DFT results

Rh3Ni2CuAl6 (C2/m), (001) surface, 6.2 Å film by r²SCAN+rVV10 -> theoretical band gap 0.0 eV
Au3In5Sn, thin film exposing the (010) face, film thickness ~14 Å, {110}-oriented with respect to the parent cubic axes, Ag in place of the outermost In by GGA-PBEsol -> theoretical band gap 0.0 eV
Al2In3NP4 (Cm, no. 8) by r²SCAN+rVV10 -> theoretical band gap 0.9 eV
CaO6SrTi2 (I-42m, no. 121), (100) slab, t_film = 10.8 Å by HSE06 -> theoretical band gap 4.1 eV